DFT results

## In3P2As (11-20) (P3m1), 6.4-Å-thick slab
PET-OMAD-S (machine-learned potential) results
γ_surf: 0.66 J m-2

## Au3Li (Pm-3m), (111) surface, 6.9 Å film
DFT (PBEsol) results
γ_surf: 1.00 J m-2

## indium gallium antimonide InGa4Sb5 (R3m), (11-20) facet, 4.4-Å-thick slab
PET-OMAD-S+D3(BJ) (machine-learned potential) results
γ_surf: 0.66 J m-2

## HfZrSe4 (I-4m2), (100) surface, 7.9 Å film
DFT (PBE) results
remark: doubtful: it includes the strain energy of another functional's geometry
γ_surf: 0.25 J m-2

## aluminum gallium nitride AlGaN2 (R-3m), (10-10) facet, 5.1-Å-thick slab
DFT (PBEsol) results
remark: doubtful: it includes the strain energy of another functional's geometry
γ_surf: 2.63 J m-2

## Ge5STe4 (010) (Cm), 8.3-Å-thick slab
revPBE results
remark: doubtful: it includes the strain energy of another functional's geometry
γ_surf: 0.10 J m-2

## copper oxide Cu2O (Pn-3m), (111) facet, 7.5-Å-thick slab
SevenNet-0 (machine-learned potential) results
γ_surf: 0.71 J m-2

## In5P3As2 (I-4m2), (100) surface, 6.3 Å film
DFT (PBEsol) results
γ_surf: 0.66 J m-2

## beta-Ga2O3 (100), 12.1-Å-thick slab
SevenNet-0 (machine-learned potential) results
γ_surf: 0.45 J m-2

## MgZnO2 (R-3m), (11-20) surface, 7.5 Å film
PW91 results
γ_surf: 2.02 J m-2

## beta-Si3N4 (P63/m), (0001) surface, 7.3 Å film
PBEsol+D3(BJ) results
remark: doubtful: it includes the strain energy of another functional's geometry
γ_surf: 3.39 J m-2
measured: Si3N4 (phase not stated): mean surface energy 1.8 J/m² (clean powder)

## Na-Bi compound NaBi (P4/mmm), (110) facet, 14.4-Å-thick slab
DFT (PBE) results
remark: doubtful: it includes the strain energy of another functional's geometry
γ_surf: 0.28 J m-2

## hafnium molybdenum nitride HfMoN2 (P-6m2), (11-20) facet, 6.0-Å-thick slab
MACE-MPA-0 (machine-learned potential) results
γ_surf: 1.22 J m-2

## In2NP (11-20) (P3m1), 9.7-Å-thick slab
PW91 results
γ_surf: 0.40 J m-2

## α-cristobalite SiO2 (110) (P41212), 10.5-Å-thick slab
non-SCC DFTB (tight binding) results
γ_surf: 3.75 J m-2
measured: SiO2 (phase not stated): mean surface energy 0.287 J/m² (surface free energy in vacuo)

## indium gallium aluminum arsenide InGaAlAs3 (P63mc), (10-10) facet, 3.5-Å-thick slab
r2SCAN meta-GGA results
γ_surf: 0.49 J m-2

## NbPSe (100) (Immm), 6.9-Å-thick slab
r2SCAN meta-GGA results
remark: doubtful: it includes the strain energy of another functional's geometry
γ_surf: 1.19 J m-2

## aluminum nitride AlN, (10-10) facet, 13.5-Å-thick slab
r2SCAN meta-GGA results
γ_surf: 2.42 J m-2

## Sc-Sn compound ScSn3 (P63/mmc), (0001) facet, 11.3-Å-thick slab
vdW-DF-cx results
remark: doubtful: it includes the strain energy of another functional's geometry
γ_surf: 0.64 J m-2

## zinc-blende GaN (F-43m), (110) surface, 20.7 Å film
DFT (PBE) results
remark: doubtful: it includes the strain energy of another functional's geometry
γ_surf: 1.82 J m-2

## C54 TiSi2 (001), 6.4-Å-thick slab
DFT (PBE) results
γ_surf: 1.91 J m-2

## KCaCO3F (11-20) (P-6m2), 10.2-Å-thick slab
PBE+D3(BJ) results
γ_surf: 0.68 J m-2

## Cu-Zn compound Cu5Zn2 (R-3m), (11-20) facet, 3.9-Å-thick slab
PET-OMat-S (machine-learned potential) results
γ_surf: 1.45 J m-2

## Si2CGe (11-20) (P3m1), 8.5-Å-thick slab
DFT (PBEsol) results
γ_surf: 0.37 J m-2

## CaCO (I4mm), (100) surface, 7.2 Å film
DFT (PBEsol) results
γ_surf: 0.54 J m-2

## hcp Ti (0001), 9.2-Å-thick slab
CHGNet 0.3.0 (machine-learned potential) results
γ_surf: 0.63 J m-2
measured: Ti (P63/mmc): mean surface energy 1.7 J/m²

## GeSiO4 (100) (Cmmm), 6.1-Å-thick slab
SCAN results
remark: doubtful: it includes the strain energy of another functional's geometry
γ_surf: 1.13 J m-2

## Hg4ZnTe5 (Imm2), (100) surface, 6.7 Å film
DFT (PBE) results
remark: doubtful: it includes the strain energy of another functional's geometry
γ_surf: 0.12 J m-2

## L12 AuAg3 (111), 7.2-Å-thick slab
EAM (force field) results
γ_surf: 0.94 J m-2

## magnesium hafnium oxide MgHf2O5 (Cmcm), (010) facet, 10.4-Å-thick slab
SevenNet-0 (machine-learned potential) results
γ_surf: 1.56 J m-2

## Pb3STe2 (I4/mmm), (100) surface, 6.7 Å film
r2SCAN meta-GGA results
remark: doubtful: it includes the strain energy of another functional's geometry
γ_surf: 0.44 J m-2

## AgAl (R-3m), (11-20) surface, 8.8 Å film
EAM (force field) results
γ_surf: 1.12 J m-2